Simulation summary

We ran r2SCAN+U+rVV10 on monoclinic Ge2 Te3 [#12] and found that its rigidity modulus is 6 GPa and its Young's modulus is 15 GPa.
We ran r2SCAN on orthorhombic Ga1 Pd3 Y4 [#25] and found that its rigidity modulus is 27 GPa and its Young's modulus is 72 GPa.
When monoclinic I6 Te1 Tl2 [#14] is calculated with r2SCAN+rVV10, the rigidity modulus is 6 GPa and the Young's modulus is 15 GPa.
When In2AlN3 [Cmc21] is calculated with PBEsol, the rigidity modulus is 72 GPa and the Young's modulus is 188 GPa.
We ran r2SCAN on rhombohedral Cu3 Ge1 Li2 [#166] and found that its rigidity modulus is 42 GPa and its Young's modulus is 108 GPa.
When tetragonal N2 Ta1 Zr3 [#129] is calculated with r2SCAN, the rigidity modulus is 98 GPa and the Young's modulus is 252 GPa.
When trigonal Al3 Ca3 O14 Sb1 Si2 [#150] is calculated with r2SCAN, the rigidity modulus is 50 GPa and the Young's modulus is 131 GPa.
We ran r2SCAN+rVV10 on tetragonal In2 S3 [#109] and found that its rigidity modulus is 12 GPa and its Young's modulus is 30 GPa.
We ran r2SCAN+rVV10 on trigonal Bi2 Ge2 S5 [#164] and found that its rigidity modulus is 27 GPa and its Young's modulus is 67 GPa.
We ran r2SCAN+U on monoclinic Cu1 Li4 Ni3 O16 P4 [#6] and found that its rigidity modulus is 60 GPa and its Young's modulus is 152 GPa.
When orthorhombic Li1 O21 Ra3 Ta3 Ti5 [#36] is calculated with r2SCAN, the rigidity modulus is 87 GPa and the Young's modulus is 221 GPa.
When hexagonal Sc4 Si1 Te3 [#194] is calculated with r2SCAN+rVV10, the rigidity modulus is 45 GPa and the Young's modulus is 111 GPa.
We ran r2SCAN+U on NiSnO3 [R-3] and found that its rigidity modulus is 83 GPa and its Young's modulus is 216 GPa.
When rhombohedral Cd1 Ga1 S1 Sb1 [#160] is calculated with r2SCAN, the rigidity modulus is 26 GPa and the Young's modulus is 68 GPa.
We ran r2SCAN on half-Heusler ZrNiSn and found that its rigidity modulus is 81 GPa and its Young's modulus is 202 GPa. When ZrNiSn (F-43m) is measured, the shear modulus is 85 GPa (half-Heusler, isotropic polycrystal, printed as c44, RUS) and the Young's modulus is 241.1 GPa (half-Heusler, polycrystal, nanoindentation).
We ran r2SCAN+U on BaFe(PO4)F2 [P21/c] and found that its rigidity modulus is 44 GPa and its Young's modulus is 113 GPa.
We ran r2SCAN on ZrPt [Pm-3m] and found that its rigidity modulus is 18 GPa and its Young's modulus is 51 GPa.
We ran r2SCAN+rVV10 on tetragonal Na1 P1 Pd1 S4 [#140] and found that its rigidity modulus is 15 GPa and its Young's modulus is 39 GPa.
We ran r2SCAN on monoclinic ordered SiTe₀.₅S₀.₅ [#11] and found that its rigidity modulus is 16 GPa and its Young's modulus is 37 GPa.
We ran r2SCAN on orthorhombic C2 Ca1 O4 [#53] and found that its rigidity modulus is 12 GPa and its Young's modulus is 34 GPa.
We ran r2SCAN on ZnHfN2 [Pna21] and found that its rigidity modulus is 51 GPa and its Young's modulus is 137 GPa.
We ran r2SCAN on orthorhombic O1 Zn1 Zr3 [#63] and found that its rigidity modulus is 81 GPa and its Young's modulus is 205 GPa.
When trigonal Al1 O3 Si1 [#162] is calculated with r2SCAN+rVV10, the rigidity modulus is 97 GPa and the Young's modulus is 243 GPa.
We ran r2SCAN on tetragonal Ge1 In4 Sb2 Te1 [#121] and found that its rigidity modulus is 21 GPa and its Young's modulus is 55 GPa.